Compound, System, Theory, Remark, Result
amorphous SiO2 with 4.1 OH per nm², "reaction O-H* + Ru(tmm)(CO)3 → O-Ru(CO)3(tmm·H)* (Ru(tmm)(CO)3 = tricarbonyl(trimethylenemethane)ruthenium) at a full inhibitor layer of benzoic acid (bound by PhCOOH + OH* → C7H5O2* + H2O; 3.4 per nm²), 1.45 nm² cell, gas at 10 Pa", transition-state theory on rev-vdW-DF2//r2SCAN+rVV10, "not checked against measurements; from a constrained structure, not a true saddle; one patch of a glass that a learned potential made; other bonds change too; the slab has a lower form; with estimated vibrations", log10 of the rate constant from the adsorbed state in s⁻¹ at 250 °C -18.6
bare TiN(100) slab, "reaction MoCl5 → MoCl4* + Cl* at a full inhibitor layer of phenol (bound by phenol → C6H5O* + ½ H2; 5.6 per nm²), less one molecule per cell,, A = 1.78 nm² per cell", optB88-vdW//r2SCAN+rVV10, not checked against measurements; the top may be a constrained point on the way into the layer, "energy of the transition state with respect to the separated reactants 0.22 eV; change in transition-state energy due to the inhibitor (inhibited − uninhibited, most favorable site on each) 5.29 eV"
amorphous WO3 with 4.1 OH per nm² (a model of tungsten's native oxide), "H2O adsorbed on a full inhibitor layer of 3-hexyne (bound by hexyne + H* → C6H11*; 2.7 per nm²), 1.46 nm² cell, gas at 10 Pa", transition-state theory on optB88-vdW//r2SCAN+rVV10, r2SCAN+rVV10 missed its lab check on layers' densities and losses; one patch of a glass that a learned potential made, "log10 of the equilibrium fractional coverage by the intact molecule at 250 °C, ignoring reactions -7.3"
clean tungsten (110) surface, "MoCl5 adsorbed on a full inhibitor layer of butanal (bound by butanal → C4H7O* + ½ H2; 4.0 per nm²), less one molecule per cell,, 10 Pa gas pressure, 1.48 nm² cell", transition-state theory on r2SCAN+rVV10, "not checked against measurements; the inhibitors move aside, over an unknown barrier; with estimated vibrations", "log10 of the equilibrium fractional coverage by the intact molecule at 400 °C, ignoring reactions 0.0"
OH-terminated amorphous HfO₂ (6.7 OH nm⁻²), "reaction Hf(NMe2)4 → HfC8H24N4(H)* (in which the surface's O-H bond parts, with what it took from the surface in brackets; Hf(NMe2)4 = tetrakis(dimethylamido)hafnium) at a full inhibitor layer of 1-hexyne (bound by BuCCH + OH* → C6H9* + H2O; 5.0 per nm²), less one molecule per cell,, 10 Pa gas pressure, 1.19 nm² cell", transition-state theory on optB88-vdW//r2SCAN+rVV10, "not checked against measurements; from a constrained structure, not a true saddle; one patch of a glass that a learned potential made; the top may be a constrained point on the way into the layer; with estimated vibrations", "activation energy of the reaction from the adsorbed state, from the local Arrhenius slope at 250 °C 0.56 eV; log10 of the rate constant from the adsorbed state in s⁻¹ at 250 °C 2.1; log10(k_rev/s⁻¹) at 250 °C 9.1; log10 of the site-normalised forward rate (s⁻¹) at 250 °C, reverse step neglected -3.0"
"amorphous Al2O3 with 7.2 OH per nm², carrying the product of O-H* + MoCp2H2 → O-MoH2(C5H5)* + CpH", "reaction MoH2(C5H5)* + H2 → MoH3(C5H5)* + H* (with that H on an atom that held the fragment), 1.11 nm² cell, gas at 10 Pa", transition-state theory on r2SCAN+rVV10, not checked against measurements; one patch of a glass that a learned potential made; the slab has a lower form, "activation energy of the reaction from the adsorbed state, from the local Arrhenius slope at 250 °C 1.05 eV; lg(A/s⁻¹) for the forward reaction of the adsorbed reactant, T = 250 °C 10.3; log10 of the rate constant from the adsorbed state in s⁻¹ at 250 °C 0.2; log10(k_rev/s⁻¹) at 250 °C 9.0; log10 of the site-normalised forward rate (s⁻¹) at 250 °C, reverse step neglected -7.2"
clean copper (111) surface, "reaction Ru(EtCp)2 → C14H17Ru* + H* (by C-H scission; Ru(EtCp)2 = bis(ethylcyclopentadienyl)ruthenium) at a full inhibitor layer of 1-hexene (bound by BuCHCH2 → C6H11* + ½ H2; 2.7 per nm²), less one molecule per cell,, 10 Pa gas pressure, 1.48 nm² cell", transition-state theory on r2SCAN+rVV10, not checked against measurements; an unconfirmed saddle; with estimated vibrations, "activation energy of the reaction from the adsorbed state, from the local Arrhenius slope at 250 °C 1.11 eV; lg(A/s⁻¹) for the forward reaction of the adsorbed reactant, T = 250 °C 13.9; log10 of the rate constant from the adsorbed state in s⁻¹ at 250 °C 3.2; log10(k_rev/s⁻¹) at 250 °C 3.5; log10 of the reaction probability per surface collision at 250 °C -4.2"
clean ruthenium (101̄0) surface, "reaction [C6H5N]H* + Ru(EtCp)2 → [C6H5N]Ru(EtCp)* + EtCpH (Ru(EtCp)2 = bis(ethylcyclopentadienyl)ruthenium) at a full inhibitor layer of aniline (bound by aniline → C6H6N* + ½ H2; 3.3 per nm²), 10 Pa gas pressure, 0.92 nm² cell", transition-state theory on rev-vdW-DF2//r2SCAN+rVV10, not checked against measurements; a spectator ligand has slipped on or left its metal; an unconfirmed saddle; crowded by its periodic images; its electronic state is in doubt; r2SCAN+rVV10's magnetism here may be an artefact; the separated products may be too high; with estimated vibrations, "lg(r_net / s⁻¹) per site, competing pathways excluded, T = 150 °C -26.9; lg(r_net / s⁻¹) per site, competing pathways excluded, T = 250 °C -22.0; lg(r_net / s⁻¹) per site, competing pathways excluded, T = 350 °C -18.5"